Simulation summary

At the DFT-r2SCAN level, the orthorhombic YMgCo<sub>2</sub>Ni<sub>2</sub> (121) surface [Imm2, orthorhombic] shows a surface formation energy of 1.74 J/m².
According to DFT-r2SCAN, the (100) surface of Hg2BeTe3 [Imm2] has a surface formation energy of 0.17 J/m².
At the r2SCAN+rVV10 level, the (001) surface of Ga2TiO5 [Cmcm] shows a surface formation energy of 1.30 J/m².
At the DFT-PBEsol level, the monoclinic Sr<sub>5</sub>Hg<sub>2</sub> (11-1) surface [C2/c, monoclinic] shows a surface formation energy of 0.47 J/m².
According to DFT-r2SCAN, the orthorhombic CaCu<sub>6</sub>In<sub>6</sub> (001) surface [Immm, orthorhombic] has a surface formation energy of 0.91 J/m².
According to DFT-r2SCAN, the A15 Mo<sub>3</sub>Ir (211) surface has a surface formation energy of 2.96 J/m².
At the r2SCAN+U level, the (110) surface of NiWO4 [P2/c] shows a surface formation energy of 1.00 J/m².
According to DFT-r2SCAN, the orthorhombic MnFe<sub>4</sub> (010) surface [Fmmm, orthorhombic] has a surface formation energy of 2.06 J/m².
At the r2SCAN+rVV10 level, the cubic Er<sub>3</sub>Au<sub>3</sub>Sb<sub>4</sub> (110) surface [I-43d, cubic] (remark: may be polar) shows a surface formation energy of 1.22 J/m².
According to r2SCAN+U, the tetragonal CaNdCoO<sub>4</sub> (110) surface [I4mm, tetragonal] (non-spin-polarized) (remark: may be polar) has a surface formation energy of 2.45 J/m².
According to DFT-r2SCAN, the tetragonal Sc<sub>4</sub>NiBi<sub>2</sub> (110) surface [I4/mcm, tetragonal] (non-spin-polarized) has a surface formation energy of 0.84 J/m².
At the DFT-r2SCAN level, the (100) surface of Sr4V4O11 [Pm] shows a surface formation energy of 1.09 J/m².
According to r2SCAN+U, the orthorhombic Mg<sub>3</sub>MnO<sub>4</sub> (100) surface [Cmmm, orthorhombic] has a surface formation energy of 0.97 J/m².
At the r2SCAN+rVV10 level, the chalcopyrite MgSnSb<sub>2</sub> (110) surface shows a surface formation energy of 0.61 J/m².
According to DFT-r2SCAN, the (011) surface of CdSnAsP [I212121] has a surface formation energy of 0.63 J/m².
According to DFT-r2SCAN, the orthorhombic Gd<sub>7</sub>Ir<sub>2</sub>Se<sub>2</sub> (011) surface [Imm2, orthorhombic] has a surface formation energy of 0.72 J/m².